Relaxed structures from a DFT study of Si on Al's site at the As core of the 90° Shockley partial in AlAs (F-43m)

They can include metastable forms and reference structures, such as a clean host or a free molecule. Learned potentials proposed many of the starting structures, and made any amorphous part.

The defect in the dipole's cell (Al287As288Si, charge +1), relaxed in r2SCAN:
576
Lattice="19.6482 -19.728 0.0167 22.0094 19.728 -0.0284 0 0 16.0645" pbc="T T T"
Al 22.728 -16.017 0.018
As 22.624 -13.542 0.016
As 11 -10.261 0.027
As 24.875 -10.251 0.009
As 27.228 -7.002 0.001
Al 29.541 -6.218 0.023
Al 8.609 -6.12 0.017
As 36.275 -3.8 -0.007
As 8.517 -3.665 0.017
As 22.797 -3.692 -0.002
As 29.604 -3.75 0.019
Al 3.813 -2.863 0.009
Al 18.216 -2.879 0.004
As 18.589 -0.438 -0.001
Al 1.099 0.413 0.012
Al 7.929 0.403 0.036
As 35.473 2.832 0.01
As 21.201 2.873 -0.004
Al 23.529 3.715 -0.006
Al 16.69 3.753 -0.001
As 30.657 6.121 0.04
As 16.756 6.195 0.007
As 23.639 6.173 0
Al 19.052 6.999 0.001
Al 25.968 6.992 0.006
Al 32.992 6.978 0.006
As 12.153 9.418 -0.012
As 19.067 9.451 0.006
As 26.003 9.455 0.001
Al 14.457 10.211 0.028
Al 21.368 10.281 -0.003
Al 28.329 10.284 0.013
As 21.323 12.741 -0.008
As 28.299 12.749 -0.006
Al 16.72 13.478 -0.002
Al 23.631 13.567 -0.011
As 23.511 16.027 -0.024
Al 18.883 16.825 -0.023
As 3.435 -0.416 0.07
Al 30.639 3.639 0.1
As 14.429 12.659 0.074
Al 31.922 -3.021 0.231
Al 13.977 0.615 0.25
As 32.476 -0.611 0.745
Al 11.651 0.605 1.359
As 34.778 -0.617 1.752
As 12.258 -3.572 1.858
As 28.853 -0.472 1.943
Al 24.378 0.429 1.935
As 10.969 2.931 1.919
As 16.975 -16.844 2.012
Al 19.29 -16.03 2.016
As 19.17 -13.565 2.007
As 26.068 -13.528 1.988
Al 14.483 -12.757 2.017
Al 21.474 -12.757 2.035
As 14.498 -10.274 2.025
As 28.336 -10.28 1.995
Al 30.655 -9.528 2.009
Al 9.832 -9.392 2.035
Al 16.827 -9.426 1.994
Al 23.775 -9.429 2.032
As 30.643 -7.093 2.016
As 16.848 -6.969 2.019
As 23.795 -6.983 2.001
As 9.842 -6.901 2.023
Al 19.18 -6.176 1.99
Al 26.112 -6.179 2.006
Al 12.188 -6.053 1.951
As 5.03 -3.668 2.026
As 19.341 -3.717 2.03
As 26.198 -3.719 2
Al 35.15 -3.051 2.019
Al 21.676 -2.861 2.002
Al 28.507 -2.93 2.018
Al 14.698 -2.811 1.985
As 22.028 -0.414 1.988
Al 17.549 0.405 2.033
Al 39.318 0.428 1.969
As 4.226 2.87 1.997
As 17.772 2.865 2.007
As 24.699 2.878 1.993
Al 34.201 3.591 2.022
Al 6.492 3.75 1.962
Al 20.073 3.703 2.008
Al 27.064 3.685 2.003
Al 13.236 3.792 1.97
As 34.156 6.089 2.005
As 13.296 6.228 2.005
As 20.181 6.162 2.01
As 27.145 6.154 2.01
Al 8.719 7.006 1.956
Al 15.605 6.982 2.015
Al 22.489 7 2.009
As 15.612 9.427 2.032
As 22.523 9.461 2.008
As 29.52 9.453 2.022
Al 17.908 10.248 2.015
Al 24.84 10.291 2.008
As 17.867 12.703 2.017
As 24.81 12.756 2.001
Al 20.156 13.544 2.002
Al 27.131 13.596 2.004
As 20.036 16.004 1.987
Al 22.324 16.846 1.982
As 21.986 19.303 1.984
As 21.425 -10.255 2.061
Al 32.935 -6.313 2.124
Al 7.356 -2.79 2.059
As 15.273 -0.421 2.064
Al 4.643 0.42 2.053
Al 29.489 6.968 2.051
As 7.022 -0.341 2.177
As 31.77 2.786 2.156
As 32.891 -3.874 2.267
Al 31.083 0.415 2.479
As 11.795 -0.387 3.675
Al 11.199 -2.756 3.928
As 38.113 -0.425 3.918
Al 27.704 0.417 3.899
Al 35.74 0.422 3.887
Al 9.868 3.78 3.949
As 20.442 -16.855 4.023
Al 22.746 -16.04 4.027
As 22.639 -13.576 4.021
As 15.693 -13.545 4.022
Al 18.033 -12.759 4.022
Al 24.941 -12.753 4.014
As 10.999 -10.27 4.035
As 18.045 -10.254 4.021
As 24.895 -10.297 4.015
Si 20.306 -9.454 4.019
Al 27.203 -9.494 4.008
Al 13.32 -9.392 4.014
As 20.338 -7.058 4.018
As 27.188 -7.055 4.015
As 13.335 -6.905 3.993
Al 29.506 -6.34 4.024
Al 22.686 -6.178 4.015
Al 15.686 -6.111 4.026
Al 8.683 -6.002 4.034
As 29.492 -3.92 4.009
As 36.283 -3.776 4.049
As 15.802 -3.651 4.035
As 22.779 -3.719 4.01
As 8.714 -3.487 4.038
Al 3.792 -2.873 4.024
Al 18.184 -2.855 4.022
Al 25.105 -2.883 4.005
As 3.442 -0.42 4.016
As 25.402 -0.427 3.976
Al 1.122 0.415 3.997
Al 14.091 0.392 4.038
Al 20.924 0.421 4.027
As 28.217 2.841 4.033
As 14.325 2.863 3.964
As 21.214 2.873 4.012
As 35.46 2.869 4.009
As 7.565 3.013 3.996
Al 16.624 3.683 4.006
Al 23.541 3.712 4.004
Al 37.804 3.709 3.986
As 16.723 6.142 4.021
As 9.859 6.227 3.959
As 23.652 6.175 4.011
Al 12.158 7.011 4.008
Al 19.026 6.969 4.016
Al 25.98 7.005 4.014
Al 32.994 6.967 4.019
As 12.148 9.449 4.017
As 19.054 9.426 4.019
As 26.026 9.476 4.012
Al 14.464 10.202 4.048
Al 21.355 10.267 4.015
Al 28.356 10.325 4.021
As 21.315 12.728 4.009
As 28.361 12.811 4.008
Al 16.722 13.493 4.033
Al 23.621 13.557 4.006
As 23.497 16.017 3.993
Al 18.88 16.846 3.985
As 18.584 -0.417 4.08
As 30.652 6.114 4.082
As 14.447 12.639 4.091
Al 30.625 3.632 4.151
Al 31.704 -3.046 4.27
Al 8.046 0.612 4.27
As 31.19 -0.625 4.804
Al 10.367 0.603 5.382
As 28.879 -0.618 5.78
As 34.806 -0.48 5.925
Al 39.299 0.417 5.936
As 10.98 2.936 5.937
As 16.955 -16.853 6.025
Al 19.278 -16.041 6.031
As 19.161 -13.573 6.04
As 26.065 -13.527 6.038
Al 21.468 -12.765 6.008
Al 14.518 -12.719 6.034
As 21.417 -10.261 5.978
As 28.338 -10.28 6.02
As 14.514 -10.248 6.007
Al 30.65 -9.507 6.045
Al 9.832 -9.396 6.042
Al 16.84 -9.418 6.05
Al 23.767 -9.439 6
As 16.86 -6.968 6.022
As 23.78 -6.997 6.032
As 9.841 -6.905 6.038
Al 19.189 -6.176 6.049
Al 26.098 -6.208 6.026
Al 12.186 -6.053 6.023
As 26.159 -3.76 6.023
As 5.007 -3.699 6.024
As 19.35 -3.723 6.007
As 12.248 -3.569 6.022
Al 28.47 -3.037 6.006
Al 21.683 -2.867 6.022
Al 35.126 -2.948 6.037
Al 7.32 -2.806 6.03
As 22.044 -0.422 6.025
Al 24.36 0.441 6.004
As 4.217 2.876 6.027
As 17.748 2.86 6.019
As 24.684 2.888 6.019
Al 6.492 3.749 6.03
Al 13.268 3.723 5.981
Al 20.062 3.692 6.015
Al 27.036 3.709 6.019
As 13.291 6.176 6.002
As 20.174 6.154 6.022
As 27.136 6.171 6.028
As 34.203 6.167 6.025
Al 8.721 7.001 5.98
Al 15.595 6.966 6.031
Al 22.486 6.989 6.018
As 22.519 9.451 6.021
As 29.515 9.468 6.036
Al 17.908 10.233 6.028
Al 24.836 10.278 6.02
As 17.876 12.685 6.029
As 24.8 12.74 6.012
Al 20.158 13.549 6.015
Al 27.12 13.574 6.01
As 20.037 16.014 5.997
Al 22.326 16.854 5.999
As 22.002 19.315 5.974
As 30.641 -7.068 6.054
Al 32.944 -6.304 6.111
Al 14.66 -2.789 6.063
As 6.748 -0.408 6.103
Al 4.474 0.411 6.063
Al 17.38 0.415 6.072
Al 34.278 3.701 6.052
Al 29.477 6.99 6.065
As 15.608 9.414 6.053
As 32.908 -3.862 6.198
As 14.994 -0.347 6.186
As 31.948 2.838 6.173
Al 32.595 0.457 6.49
As 10.221 -0.403 7.682
Al 10.835 -2.781 7.937
Al 27.947 0.425 7.916
Al 35.96 0.396 7.887
As 20.432 -16.854 8.043
Al 22.728 -16.017 8.038
As 15.678 -13.559 8.044
As 22.624 -13.542 8.029
Al 24.922 -12.702 8.027
As 17.974 -10.275 8.048
As 24.875 -10.251 8.022
Al 27.2 -9.457 8.019
Al 13.335 -9.421 8.029
Al 20.276 -9.43 8.042
As 13.367 -6.95 8.008
As 20.346 -6.98 8.047
As 27.229 -7.003 8.036
Al 8.609 -6.12 8.05
Al 15.709 -6.138 8.041
Al 22.667 -6.15 8.044
As 36.276 -3.8 8.025
As 15.853 -3.688 8.026
As 22.797 -3.692 8.034
Al 3.813 -2.863 8.042
Al 18.216 -2.879 8.028
Al 25.121 -2.859 8.026
As 18.589 -0.438 8.02
As 25.565 -0.415 7.953
As 38.262 -0.436 7.974
Al 1.099 0.413 8.046
Al 20.904 0.422 8.012
As 35.473 2.832 8.042
As 7.627 2.879 8.012
As 21.201 2.873 8.026
As 28.248 2.864 8.005
As 14.405 3.013 8.016
Al 23.529 3.715 8.025
Al 37.797 3.705 8.02
Al 9.884 3.764 7.952
Al 16.69 3.753 8.031
As 9.853 6.208 7.984
As 16.756 6.195 8.04
As 23.639 6.173 8.031
Al 12.162 6.977 8.012
Al 19.052 6.999 8.033
Al 25.967 6.992 8.037
Al 32.992 6.978 8.036
As 12.152 9.418 8.024
As 19.067 9.451 8.04
As 26.003 9.455 8.033
Al 21.368 10.281 8.03
Al 28.329 10.284 8.044
As 21.323 12.741 8.025
As 28.299 12.749 8.027
Al 16.72 13.478 8.03
Al 23.631 13.567 8.021
As 23.511 16.027 8.008
Al 18.883 16.825 8.009
Al 18.001 -12.741 8.051
As 11 -10.261 8.051
Al 29.541 -6.219 8.055
As 29.604 -3.75 8.051
As 8.517 -3.665 8.05
As 3.434 -0.415 8.104
Al 7.929 0.403 8.071
Al 30.639 3.64 8.131
As 30.656 6.122 8.071
Al 14.457 10.211 8.062
As 14.429 12.659 8.107
Al 31.922 -3.022 8.263
Al 13.977 0.615 8.284
As 32.476 -0.612 8.776
Al 11.652 0.605 9.393
As 34.777 -0.62 9.783
As 12.261 -3.573 9.89
As 16.974 -16.846 10.046
As 26.059 -13.522 10.021
Al 21.48 -12.737 10.046
As 14.476 -10.277 10.047
As 21.45 -10.276 10.029
As 28.325 -10.278 10.025
Al 30.645 -9.529 10.04
Al 23.756 -9.443 10.043
As 30.641 -7.093 10.048
As 23.792 -6.988 10.043
Al 26.103 -6.181 10.04
Al 12.19 -6.055 9.986
As 26.199 -3.72 10.034
Al 21.674 -2.854 10.038
Al 14.702 -2.812 10.018
As 28.854 -0.472 9.975
As 22.028 -0.408 10.018
Al 24.378 0.433 9.967
Al 39.318 0.428 10.001
As 4.22 2.879 10.028
As 10.968 2.931 9.953
As 17.773 2.863 10.037
As 24.7 2.881 10.024
Al 20.074 3.703 10.039
Al 27.065 3.687 10.035
Al 6.487 3.756 9.994
Al 13.235 3.792 10.003
As 34.149 6.085 10.036
As 13.295 6.228 10.039
As 20.182 6.161 10.041
As 27.146 6.155 10.041
Al 8.711 7.009 9.988
Al 15.605 6.981 10.048
Al 22.489 7 10.041
As 22.524 9.462 10.04
Al 17.907 10.248 10.048
Al 24.841 10.292 10.041
As 17.866 12.703 10.049
As 24.811 12.756 10.033
Al 20.156 13.544 10.034
Al 27.131 13.597 10.037
As 20.036 16.004 10.019
Al 22.324 16.847 10.015
As 21.985 19.303 10.017
Al 19.287 -16.02 10.051
As 19.172 -13.56 10.05
Al 14.476 -12.76 10.054
Al 9.834 -9.393 10.065
Al 16.806 -9.442 10.058
As 16.856 -6.975 10.055
As 9.842 -6.902 10.055
Al 19.189 -6.153 10.057
As 5.03 -3.667 10.059
As 19.335 -3.696 10.051
Al 35.149 -3.053 10.05
Al 28.506 -2.931 10.05
Al 7.355 -2.788 10.092
As 15.275 -0.421 10.095
Al 4.641 0.428 10.085
Al 17.551 0.402 10.061
Al 34.197 3.588 10.054
Al 29.489 6.968 10.082
As 15.61 9.426 10.066
As 29.521 9.453 10.052
Al 32.933 -6.314 10.156
As 7.019 -0.339 10.211
As 31.767 2.785 10.187
As 32.89 -3.875 10.299
Al 31.083 0.414 10.511
As 11.797 -0.388 11.709
Al 27.707 0.42 11.931
Al 35.735 0.415 11.919
Al 24.926 -12.742 12.046
As 24.878 -10.289 12.048
Al 27.185 -9.495 12.041
Al 13.313 -9.395 12.046
As 27.185 -7.055 12.047
As 20.348 -6.994 12.049
As 13.337 -6.907 12.026
Al 22.662 -6.155 12.047
As 29.492 -3.92 12.041
As 22.791 -3.699 12.042
Al 25.109 -2.873 12.038
Al 11.202 -2.757 11.96
As 3.442 -0.415 12.049
As 25.406 -0.419 12.009
As 38.112 -0.427 11.951
Al 1.121 0.42 12.03
As 14.327 2.862 11.996
As 21.215 2.876 12.044
As 35.45 2.858 12.041
As 7.56 3.017 12.029
Al 16.626 3.679 12.039
Al 23.542 3.714 12.036
Al 37.792 3.698 12.019
Al 9.864 3.783 11.981
As 9.852 6.23 11.991
As 23.654 6.177 12.043
Al 12.153 7.012 12.04
Al 19.027 6.968 12.048
Al 25.982 7.005 12.047
As 12.14 9.449 12.05
As 26.028 9.477 12.045
Al 21.356 10.267 12.047
As 21.315 12.728 12.042
As 28.362 12.812 12.04
Al 23.621 13.558 12.038
As 23.497 16.018 12.025
Al 18.879 16.846 12.018
As 20.44 -16.852 12.056
Al 22.74 -16.022 12.059
As 15.675 -13.567 12.055
As 22.625 -13.563 12.053
Al 18 -12.742 12.054
As 10.993 -10.272 12.067
As 17.981 -10.279 12.052
Al 20.299 -9.452 12.051
Al 29.502 -6.341 12.056
Al 15.693 -6.116 12.059
Al 8.684 -6.002 12.067
As 36.282 -3.777 12.081
As 15.804 -3.653 12.068
As 8.714 -3.486 12.071
Al 3.792 -2.87 12.057
Al 18.185 -2.848 12.055
As 18.585 -0.411 12.112
Al 14.094 0.391 12.07
Al 20.925 0.424 12.059
As 28.217 2.843 12.065
As 16.725 6.139 12.053
As 30.65 6.114 12.114
Al 32.991 6.966 12.051
As 19.055 9.425 12.051
Al 14.459 10.201 12.08
Al 28.359 10.325 12.054
As 14.446 12.638 12.124
Al 16.72 13.492 12.065
Al 30.624 3.632 12.183
Al 31.704 -3.047 12.302
Al 8.044 0.616 12.302
As 31.19 -0.626 12.836
Al 10.366 0.604 13.412
As 28.879 -0.618 13.812
Al 16.82 -9.434 14.05
Al 19.199 -6.153 14.047
Al 28.47 -3.038 14.038
As 34.805 -0.484 13.959
Al 24.361 0.444 14.036
Al 39.299 0.416 13.968
As 10.979 2.937 13.967
Al 13.268 3.724 14.012
Al 20.063 3.691 14.049
As 13.29 6.176 14.033
Al 8.714 7.004 14.013
As 24.801 12.74 14.044
Al 20.158 13.549 14.047
Al 27.12 13.574 14.042
As 20.036 16.014 14.029
Al 22.326 16.854 14.031
As 22.001 19.315 14.005
As 16.955 -16.855 14.056
Al 19.275 -16.031 14.061
As 19.163 -13.568 14.062
As 26.057 -13.522 14.07
Al 14.51 -12.721 14.061
Al 21.474 -12.745 14.063
As 14.492 -10.251 14.051
As 21.442 -10.284 14.075
As 28.326 -10.277 14.054
Al 23.748 -9.454 14.054
Al 30.641 -9.508 14.078
Al 9.834 -9.397 14.077
As 30.639 -7.068 14.086
As 16.869 -6.975 14.052
As 23.777 -7.002 14.054
As 9.842 -6.906 14.071
Al 32.942 -6.305 14.143
Al 26.088 -6.211 14.056
Al 12.187 -6.056 14.053
As 26.16 -3.76 14.054
As 5.007 -3.698 14.055
As 19.344 -3.701 14.051
As 12.251 -3.57 14.055
Al 21.681 -2.86 14.051
Al 35.125 -2.95 14.07
Al 7.32 -2.804 14.061
Al 14.663 -2.79 14.094
As 6.746 -0.405 14.134
As 22.044 -0.416 14.059
Al 4.473 0.418 14.096
Al 17.383 0.412 14.108
As 4.211 2.885 14.06
As 17.749 2.859 14.054
As 24.685 2.891 14.052
Al 27.036 3.71 14.051
Al 34.274 3.699 14.084
Al 6.487 3.755 14.063
As 20.175 6.153 14.055
As 27.137 6.172 14.061
As 34.197 6.163 14.058
Al 15.594 6.965 14.062
Al 22.486 6.989 14.051
Al 29.478 6.99 14.099
As 15.607 9.413 14.083
As 22.52 9.451 14.053
As 29.516 9.468 14.07
Al 17.907 10.232 14.06
Al 24.838 10.278 14.052
As 17.876 12.684 14.061
As 32.907 -3.863 14.23
As 14.996 -0.347 14.218
As 31.944 2.835 14.206
Al 32.594 0.456 14.522
As 10.221 -0.402 15.711
Al 27.947 0.425 15.947
Al 35.96 0.396 15.92
As 13.367 -6.95 16.041
Al 10.835 -2.781 15.967
As 25.565 -0.415 15.985
As 38.262 -0.436 16.007
Al 20.904 0.422 16.047
As 7.627 2.879 16.041
As 28.248 2.864 16.038
As 14.405 3.013 16.047
Al 37.797 3.705 16.048
Al 9.884 3.764 15.982
As 9.853 6.209 16.013
Al 12.162 6.978 16.042
As 20.432 -16.854 16.071
As 15.678 -13.559 16.073
Al 18.001 -12.741 16.066
Al 24.923 -12.702 16.067
As 17.974 -10.275 16.063
Al 27.2 -9.457 16.064
Al 13.335 -9.421 16.068
Al 20.276 -9.43 16.065
As 20.346 -6.981 16.061
Al 22.667 -6.15 16.058
Al 15.71 -6.138 16.054
As 15.853 -3.688 16.061
Al 25.121 -2.859 16.054
